Q: What does r2SCAN give for Hf4FeGa in P4/mcc, #124?
A: The volume is 19.1 Å³ per atom.

Q: What does GW (G0W0@r²SCAN) give for CaAg2SnSe4 in I-42m?
A: The calculated smallest direct gap is 1.636 eV.

Q: What does PBEsol give for CdMoF6 in R-3, #148 (in the ZnMoF6 lattice)?
A: The mean distance to the nearest neighbour is 1.977 Å and the mean distance from the Cd site to its 6 nearest neighbours is 2.202 Å.

Task: estimate the MACE-MPA-0 (machine-learned potential) result for Ta7Cr in Pmmm.
Answer: shear modulus (Hill average) 58.89 GPa, Young's modulus (Hill average) 161.9 GPa, Poisson's ratio (Hill average) 0.375, longitudinal speed of sound in a polycrystal 4.317 km/s, transverse speed of sound in a polycrystal 1.933 km/s and elastic Debye temperature 250.7 K

Task: estimate the r²SCAN+D3(BJ) result for C2H7ClN4O5 in P2_1/c, #14 (under 4 GPa) (remark: without LO-TO splitting).
Answer: highest zone-center phonon frequency 3667 cm⁻¹

Task: estimate the r2SCAN result for Al2Te3 in I4_1md, #109.
Answer: mean electron effective mass 0.40 electron masses

Task: estimate the HSE06 result for Cr2N in I4_1/amd, #141.
Answer: density of states within about 0.2 eV of the Fermi level 0.649 states/eV per atom

Task: estimate the r2SCAN result for Pb2MnWO6 in C2/m, #12.
Answer: volume 13.2 Å³ per atom

Task: estimate the MACE-MPA-0 (machine-learned potential) result for B4As3P in P-43m.
Answer: shear modulus (Hill average) 83.45 GPa, Young's modulus (Hill average) 215.8 GPa, elastic constant C11 247.3 GPa, elastic constant C12 137.2 GPa, elastic constant C44 110.3 GPa and Poisson's ratio (Hill average) 0.293

Q: What does BEEF-vdW give for CrRh2Te4 in C2/m, #12 (under biaxial strain of -3% in the (100) plane)?
A: The density of states within about 0.2 eV of the Fermi level is 0.650 states/eV per atom, the spin polarisation near the Fermi level is -5.00 % and the largest spin moment on one atom is 2.628 μB.

Q: What does LDA give for Sc2CoGa in P4/mmm (remark: without LO-TO splitting)?
A: The highest zone-center phonon frequency is 276 cm⁻¹.

Task: estimate the GFN1-xTB (tight binding) result for Rh7Sn in Fm-3m, #225.
Answer: shear modulus (Hill average) 99.24 GPa, Young's modulus (Hill average) 257.5 GPa, elastic constant C11 308.0 GPa, elastic constant C12 163.8 GPa, elastic constant C44 122.9 GPa and Poisson's ratio (Hill average) 0.297